{"formula": "Ca₅V₃O₁₂F", "sg": "#2", "xc": "r²SCAN", "hole Fröhlich coupling constant": 9.98, "average LO phonon energy [meV]": 53}
{"formula": "Y₄OsBr₄", "sg": "#15", "xc": "r2SCAN+rVV10 and r2SCAN", "hole Fröhlich coupling constant": 2.46, "stabilisation energy of the hole polaron [meV]": 60, "average LO phonon energy [meV]": 23}
{"formula": "Ca₂Nb₂O₇", "sg": "#2", "xc": "r²SCAN", "hole Fröhlich coupling constant": 9.61, "average LO phonon energy [meV]": 65}
{"formula": "C₁₀H₁₂Nd₂O₁₄", "sg": "#2", "xc": "r2SCAN+rVV10 and r2SCAN", "hole Fröhlich coupling constant": 7.83, "average LO phonon energy [meV]": 51}
{"formula": "Ag₃BiTe₃", "sg": "#148", "xc": "r2SCAN+rVV10 and r2SCAN", "hole Fröhlich coupling constant": 0.757, "stabilisation energy of the hole polaron [meV]": 9.6, "m* (hole polaron) [mₑ]": 0.52, "average LO phonon energy [meV]": 13}
{"formula": "Na3SbO3", "sg": "I-43m", "xc": "r²SCAN", "hole Fröhlich coupling constant": 6.98, "average LO phonon energy [meV]": 53}
{"formula": "ordered WTe₀.₅Se₁.₅", "sg": "#156", "xc": "r2SCAN+rVV10 and r2SCAN", "hole Fröhlich coupling constant": 0.046, "stabilisation energy of the hole polaron [meV]": 1.1, "m* (hole polaron) [mₑ]": 0.97, "average LO phonon energy [meV]": 25}
{"formula": "Cs₂Ba₂(CO₃)₃", "sg": "#199", "xc": "r²SCAN", "hole Fröhlich coupling constant": 13.8, "average LO phonon energy [meV]": 35}
{"formula": "PrZr₃F₁₅", "sg": "#160", "xc": "r²SCAN", "hole Fröhlich coupling constant": 18.8, "average LO phonon energy [meV]": 52}
{"formula": "Bi₂Te₂S", "sg": "#160", "xc": "r2SCAN+rVV10 and r2SCAN", "hole Fröhlich coupling constant": 0.679, "stabilisation energy of the hole polaron [meV]": 12, "m* (hole polaron) [mₑ]": 0.49, "average LO phonon energy [meV]": 18}
{"formula": "LaIrO₃", "sg": "#62", "xc": "r²SCAN", "hole Fröhlich coupling constant": 1.58, "stabilisation energy of the hole polaron [meV]": 64, "m* (hole polaron) [mₑ]": 1.9, "average LO phonon energy [meV]": 39}
{"formula": "columbite TiO₂", "xc": "r²SCAN", "hole Fröhlich coupling constant": 2.44, "stabilisation energy of the hole polaron [meV]": 238, "m* (hole polaron) [mₑ]": 3.2, "average LO phonon energy [meV]": 94}